Simulation summary

Calculations on a slab model of the tetragonal Hf0.5Zr0.5O2 (101) surface (P42/nmc, free-standing, 5 cation layers) (top and bottom each with 1 replacement(s) of one O by 2 F per 45 Å² cell, alternating atomic layers of Hf and Zr, (hkl) in the 3.6 × 3.6 × 5.2 Å setting) with one-shot HSE06 on r²SCAN+rVV10 orbitals and geometries (remark: not checked against measurements; the k-mesh can miss a band edge) yield an ionisation energy I measured to the upper of the slab's two vacuum levels of 8.97 eV, an IP (surface with the lower vacuum level) of 8.94 eV, a higher-vacuum-level-side electron affinity of 3.00 eV, an E_vac − E_CBM on the side where the vacuum level is lower of 2.97 eV and a calculated VBM–CBM gap (counting any surface states) of 5.97 eV. With r²SCAN+rVV10, we obtain for a free-standing (010) film of 6 cation layers cut from monoclinic (P21/c) ZrO2 (in-plane lattice relaxed, with areas as cut, bare) (remark: the same calculation in HSE06 missed its lab check; the k-mesh can miss a band edge) a bulk-referenced ionization potential (average of the two surfaces) of 8.06 eV. Calculations on a free-standing (001) film of 6 cation layers cut from monoclinic (P21/c) HfO2 (at +1.5% biaxial strain, bare) with one-shot HSE06 on r²SCAN+rVV10 orbitals and geometries (remark: this method missed its lab check; the k-mesh can miss a band edge) yield a bulk-referenced ionization potential (average of the two surfaces) of 8.41 eV.